TiSi₂O₆ [Pbca] / r²SCAN / shear modulus G 73 GPa / Young's modulus of elasticity 183 GPa